Calculated properties

Mg2Pd3Al5 in Cmc21 by DFT-r2SCAN → interband imaginary permittivity ε″ at 0.5 eV 107, interband imaginary permittivity ε″ at 0.75 eV 65, interband imaginary permittivity ε″ at 1 eV 42, interband imaginary permittivity ε″ at 1.25 eV 38, interband imaginary permittivity ε″ at 1.5 eV 29, interband imaginary permittivity ε″ at 2 eV 22
tetragonal Ga4Ag3MgCa2 in P-4m2, tetragonal by DFT-r2SCAN → per-atom electron population of the occupied Ag(4d) states 9.7, occupied Ag 4d band centre relative to EF -5.34 eV, per-atom electron population of the occupied Ga(4s) states 1.5, occupied Ga 4s band centre relative to EF -6.19 eV, per-atom electron population of the occupied Ga(4p) states 2.7, occupied Ga 4p band centre relative to EF -2.36 eV
orthorhombic MnCa2Se3 in Cmcm, orthorhombic by r²SCAN+rVV10 → formation enthalpy -1.76 eV atom⁻¹
hexagonal Ga3IrLa3Ge2 in P-62m, hexagonal by DFT-r2SCAN → average interband ε₂ between 800 and 2500 nm 18
monoclinic CoDy2Ge2 in C2/m, monoclinic by DFT-r2SCAN → per-atom electron population of the occupied Dy(5d) states 2.2, occupied Dy 5d band centre relative to EF -2.41 eV, per-atom electron population of the occupied Co(3d) states 7.9, occupied Co 3d band centre relative to EF -1.91 eV, per-atom electron population of the occupied Ge(4s) states 1.3, occupied Ge 4s band centre relative to EF -8.91 eV
tetragonal Pt9NbMg2 in P4/mmm, tetragonal by DFT-r2SCAN → spectral reflectance R(λ) at 450 nm 64 %, spectral reflectance R(λ) at 550 nm 67 %, spectral reflectance R(λ) at 633 nm 65 %, spectral reflectance R(λ) at 650 nm 64 %
C34H22N2S6 in P-1 by r²SCAN+rVV10 → Vzz at the N nucleus -5.63 ×10²¹ V/m², electric field gradient asymmetry η at the nitrogen nucleus 0.17, magnitude of e²qQ/h at the N site 2.78 MHz, highest N NQR frequency 2.20 MHz
rhombohedral AmCs8O6 in R-3, rhombohedral by r²SCAN+rVV10 → avg. Bader vol. (Cs) 36.3 Å^3, avg. Bader vol. (Am) 16.7 Å^3, avg. Bader vol. (O) 16.6 Å^3
tetragonal Al2Os2GdB in P4/mmm, tetragonal by DFT-r2SCAN → L* value 70, CIELAB a* (+ red, − green) 3, yellowness (b*) 8, CIELAB chroma C* 9
orthorhombic AgRbH2Br4 in I222, orthorhombic by r²SCAN+rVV10 → formation enthalpy -0.73 eV atom⁻¹
orthorhombic ZrZnBa2Te5 in Cmc21, orthorhombic by r²SCAN+rVV10 → me* along a 0.19 m0, electron effective mass along the c axis 1.4 m0, electron effective mass along the b axis 13 m0
hexagonal CaBaSi in P-62m, hexagonal by DFT-r2SCAN → spectral reflectance R(λ) at 450 nm 41 %, spectral reflectance R(λ) at 550 nm 48 %, spectral reflectance R(λ) at 633 nm 47 %, spectral reflectance R(λ) at 650 nm 47 %
orthorhombic InRu2Sc8 in Imm2, orthorhombic by DFT-r2SCAN (remark: metallic, and in good metals electrons carry most of the heat) → Pugh's ratio B/G 2.83, longitudinal wave velocity 5.00 km/s, transverse sound velocity 2.45 km/s, Debye velocity 2.75 km/s, characteristic Debye temperature Θ 295 K, κ_min 0.72 W m-1 K-1
Hf3PtN in Cmcm by DFT-r2SCAN → average QTAIM charge of Hf 1.53 e, average QTAIM charge of Pt -2.57 e, average QTAIM charge of N -2.01 e
Ti2Pd4In3 in C2/m by DFT-r2SCAN → average QTAIM charge of Ti 1.42 e, average QTAIM charge of Pd -0.93 e, average QTAIM charge of In 0.29 e
rhombohedral Mn3Na2Br6Cl2 in R-3m, rhombohedral by r²SCAN+U+rVV10 shifted to the HSE06 gap → E_onset (direct absorption, α = 1/μm) 5.19 eV, computed absorption onset energy minus bandgap 0.72 eV, E_onset (direct absorption, α = 10/μm) 5.69 eV, coefficient of direct absorption for 589 nm light 0.00 per μm, maximum theoretical PV efficiency for a 0.5-micrometer-thick absorber (direct absorption only) 0.0 %